Nb2OSi (space group C2)
functional: r2SCAN
volume per atom: 13.8 Å^3/atom

tetragonal SiS2
functional: PET-OMat-S (machine-learned potential)
heat of formation: -0.64 eV per atom
experiment: SiS2 (Ibam): formation enthalpy -250.6 kJ/mol (298 K)

Nb2CN(010) slab (space group C2/m), 7.9 Å thin film
functional: PBE
surface energy: 2.58 J/m^2

NiPtGeSi(100) slab (space group Pmn2_1), 3.6 Å thin film
functional: PBE
workfunction: 4.81 eV

SbSI (space group Pnma), neutral Li interstitial, 24-atom cell, from the pure elements
functional: PBE+D3
remark: doubtful: it includes the strain energy of another functional's geometry
ΔEf: -0.61 eV

InAgI4 (space group P2/m)
functional: PET-OMAD-S+D3(BJ) (machine-learned potential)
softest optical mode frequency at q = 0 (negative if unstable): 38.43 cm^-1

NbOBrI (space group C2), atomically thin sheet, 1 monolayer
functional: MACE-MPA-0+D3(BJ) (machine-learned potential)
heat of formation: -1.61 eV per atom

beta-Sb2O3(001) slab, 10.8 Å thin film
functional: HSE06
EA: 3.13 eV

ordered Hf0.2Ti0.8N (space group R-3m), neutral antisite Ti on the Hf sublattice (Ti_Hf), simulation box of 40 atoms
functional: r2SCAN
DOS within ~0.4 eV of EF: 0.402 states/eV per atom

MoSeTe (space group P63mc)
functional: MACE-MPA-0+D3(BJ) (machine-learned potential)
G_VRH: 26.68 GPa
VRH-averaged elastic modulus E: 67.80 GPa
C11: 129.9 GPa
C12: 32.76 GPa
C13: 21.12 GPa
C33: 63.20 GPa

ScBAs2 (space group Cm), Cd substituting for Sc (12-fold site), 1 in 9
functional: PBE
length of lattice vector a: 15.55 Å
lattice constant b: 3.424 Å
length of lattice vector c: 8.341 Å
average distance from the impurity site to the 12 nearest atoms: 3.084 Å
atomic volume change ΔΩ/Ω0: 1.559 %

ordered TiCl1.5I1.5 (space group Pm)
functional: PBE+D3(BJ)
total magnetic moment per atom: 0.03 μB per atom

LaKC4 (space group C2)
functional: HSE06@PBE
calculated largest energy gap near the Fermi level: 3.720 eV
calculated energy separation between the highest filled and lowest empty states: 3.720 eV

Bi-I(0001) slab, 15.5 Å thin film
functional: r²SCAN+D4
surface energy: 0.27 J/m^2
experiment: Bi (phase not stated): mean surface energy 0.501 J/m² (509 to 518 K)

InTi3N4 (space group Pm-3m), N-site S (S_N) (next to 6 Ti), 1-in-16 replacement
functional: MACE-MPA-0 (machine-learned potential)
substitution energy E_sub: 0.76 eV

Nb(110) slab (space group Im-3m), 13.9 Å thin film
functional: EAM (force field)
surface energy: 2.04 J/m^2
experiment: Nb (Im-3m): mean surface energy 2.1 J/m² (high temperature, near melting point)